monoclinic Bi2 O12 Sb1 Sc3 (P2/c, monoclinic), gap: HSE06, wavelength: 589, thickness: 500 by r2SCAN with spin-orbit coupling, by independent particles and with the shift to HSE06's gap → spread of the absorption onset energy E$_{onset}$ between polarisations (with SOC) 0.29 eV, absorption coefficient α at λ = 589 nm (SOC included) 0 per μm, maximum theoretical photovoltaic efficiency of a 500 nm thick absorber layer including spin-orbit coupling 3.9 %, independent-particle electronic dielectric constant ε$_{∞}$ with SOC 4.53, Abbe number including spin–orbit coupling 15.9
tetragonal H2 O4 Pb3 (P-42$_{1}$c, tetragonal), gap: HSE06, wavelength: 589, thickness: 500 by r2SCAN with spin-orbit coupling, by independent particles and with the shift to HSE06's gap → spread of the absorption onset energy E$_{onset}$ between polarisations (with SOC) 0.04 eV, absorption coefficient α at λ = 589 nm (SOC included) 0 per μm, maximum theoretical photovoltaic efficiency of a 500 nm thick absorber layer including spin-orbit coupling 0.6 %, independent-particle electronic dielectric constant ε$_{∞}$ with SOC 4.81, Abbe number including spin–orbit coupling 14.0